compound, space group, method, calculated band gap [eV]
BaIn7Sn5, Imm2, r2SCAN, 0.00
rhombohedral ZnHgNa₂Br₆, "R32, #155", HSE06, 3.66
glaserite-type tripotassium sodium diselenate, -, HSE06, 5.96
monoclinic FeSbO₂At, "P2₁/m, #11", HSE06, 1.69
Rb4CuGe2O7, P-1, HSE06, 3.92
rhombohedral AmKS₂, "R3̄m, #166", HSE06, 1.40
tetragonal GaInMgS₄, "I4̄, #82", HSE06, 3.34
orthorhombic Bi₄Mg₃Ba₂, "Cmce, #64", HSE06, 0.00